1. Ti3RuZn4 (P4/mmm): OFR2 density of states within about 0.2 eV of the Fermi level 0.862 states/eV per atom
2. Ag2ZnGa (I-4m2): LDA density of states within about 0.2 eV of the Fermi level 0.305 states/eV per atom, mean Fermi velocity 9.162 10⁵ m/s